Calculated properties

formula, space group, case, theory, remark, defect formation energy [eV]
Y8Si5As, "I-4, no. 82", "neutral vacant yttrium site (site 2 of 2), 28-atom cell, from the pure elements", r2SCAN+SOC, doubtful: it includes the strain energy of another functional's geometry, 2.9